{"formula": "self-trapped holes (a peroxide at charge +2) in amorphous In-Zn oxide (In:Zn = 1:3)", "case": "charge +2, as a peroxide ion, with O bonded to Zn at 2.05 Å, Zn at 2.19 Å, Zn at 2.30 Å, and O bonded to In at 2.21 Å, Zn at 2.32 Å, In at 2.34 Å", "xc": "DFT (r2SCAN)", "remark": "a learned potential made the glass; the holes would rather be in the valence band", "length of the O-O bond [Å]": 1.498, "maximum harmonic wavenumber ν̃_max of the defect atoms, host held fixed [cm⁻¹]": 819, "mean QTAIM charge of those O atoms [e]": -0.71}
{"formula": "single O2 molecule in an interstitial position in amorphous 2:1 Ga-Zn oxide", "case": "charge -1, as a superoxide ion, with O bonded to Zn at 2.26 Å, and O bonded to Ga at 2.13 Å, Zn at 2.28 Å", "xc": "DFT (r2SCAN)", "remark": "a learned potential made the glass", "length of the O-O bond [Å]": 1.322, "maximum harmonic wavenumber ν̃_max of the defect atoms, host held fixed [cm⁻¹]": 1193, "mean QTAIM charge of those O atoms [e]": -0.39}